Compound, Symmetry, System, Method, Mean distance to the nearest neighbour [Å], Distance between the film's outermost nuclei [Å], Shortest distance between two atoms [Å]
bismuth antimonide, "R3m, rhombohedral", "(11-20) slab, 6.7 Å film", GGA-PBE, 2.881, 4.222, 2.778